{"compound": "C9H11Br2NO5", "space_group": "P-1", "method": "r2SCAN+rVV10", "per-atom electron population of the occupied N(2p) states": 1.9, "occupied N 2p band center relative to the valence band maximum [eV]": -7.55, "per-atom electron population of the occupied Br(4p) states": 5.0, "occupied Br 4p band center relative to the valence band maximum [eV]": -1.39}
{"compound": "Sr4MnRuO8", "space_group": "P4/mmm, no. 123", "method": "r2SCAN+U", "incompressibility [GPa]": 137}
{"compound": "TlCaCdBr5", "space_group": "C2/c, no. 15", "method": "r2SCAN+rVV10", "average Bader charge of Tl [e]": 0.73, "average Bader charge of Ca [e]": 1.57, "average Bader charge of Cd [e]": 1.04, "average Bader charge of Br [e]": -0.67}
{"compound": "CaMnInCl5", "space_group": "C2/c, no. 15", "method": "r2SCAN+U+rVV10", "electron effective mass in a direction tilted 19 degrees from the perpendicular to the ab plane [m0]": 0.89, "electron effective mass me* at 19° from a [m0]": 1.9, "electron effective mass along b [m0]": 6.0}
{"compound": "Pt8Si2B", "space_group": "C2/m, no. 12", "method": "r2SCAN", "electric field gradient Vzz at Si [×10²¹ V/m²]": -0.98, "quadrupole asymmetry parameter for silicon": 0.11, "electric field gradient Vzz at B [×10²¹ V/m²]": -0.67, "quadrupole asymmetry parameter for boron": 0.52, "size of the B NMR quadrupolar coupling CQ [MHz]": 0.660, "B NQR frequency ν_NQR (highest line) [MHz]": 0.345}
{"compound": "Li2MnCrF6", "space_group": "P1, no. 1", "method": "r2SCAN+U", "me* at 14° from c [m0]": 7.9, "electron effective mass me* at 15° from a [m0]": 12}
{"compound": "Ba5Ti4MoO15", "space_group": "Cmmm", "method": "r2SCAN+U", "5d-projected local density of states at the Fermi level per eV per barium atom": 0.004, "3d-projected local density of states at the Fermi level per eV per titanium atom": 0.007, "4d-projected local density of states at the Fermi level per eV per molybdenum atom": 0.40, "2p-projected local density of states at the Fermi level per eV per oxygen atom": 0.017}
{"compound": "AlTa3(PO4)6", "space_group": "R3, no. 146", "method": "r2SCAN+SOC", "r2SCAN band gap with spin-orbit coupling [eV]": 4.12}
{"compound": "V2RuB2", "space_group": "P4/mbm", "method": "r2SCAN", "density of electronic states at εF [per eV per atom]": 0.70}
{"compound": "Ag7NiF12", "space_group": "R-3, no. 148", "method": "r2SCAN+U", "plasma frequency [eV]": 0.76, "root-mean-square Fermi velocity [×10⁵ m/s]": 1.19, "ρλ [×10⁻¹⁶ Ω m²]": 108, "smallest intraband plasma frequency [eV]": 0.73, "maximum plasma frequency [eV]": 0.78, "resistivity scaling figure of merit ρλ for the best axis [×10⁻¹⁶ Ω m²]": 106}
{"compound": "TlCu(SeO4)(OH)", "space_group": "P21/m, no. 11", "method": "r2SCAN+U", "average Bader volume per Tl atom [Å3]": 29.8, "average Bader volume per Cu atom [Å3]": 9.4, "average Bader volume per H atom [Å3]": 1.9, "average Bader volume per Se atom [Å3]": 8.2, "average Bader volume per O atom [Å3]": 14.8}
{"compound": "ordered Hf1.5Zr1.5Sn", "space_group": "Pmmm, no. 47", "method": "r2SCAN", "plasma frequency [eV]": 3.50, "root-mean-square Fermi velocity [×10⁵ m/s]": 3.52, "ρλ [×10⁻¹⁶ Ω m²]": 15.3, "smallest intraband plasma frequency [eV]": 3.40, "maximum plasma frequency [eV]": 3.61, "resistivity scaling figure of merit ρλ for the best axis [×10⁻¹⁶ Ω m²]": 14.6}